Within HSE12s, a Cu-on-Fe substitution in FeRhNi$_2$ (P4/mmm, No. 123) (25% Cu substitution) is found to have a density of states within about 0.4 eV of the Fermi level of 0.359 states/eV per atom, a spin polarisation near the Fermi level of -45.85 %, a net spin moment of the cell of 21.3 μB and a largest spin moment on one atom of 3.701 μB.

Within DFT (PBEsol), a C-on-N substitution (site 5 of 6) in Hf$_3$Zr$_2$TaN$_6$ (P3m1, No. 156) (substituted fraction x = 1/24) is found to have a density of states within about 0.4 eV of the Fermi level of 0.270 states/eV per atom.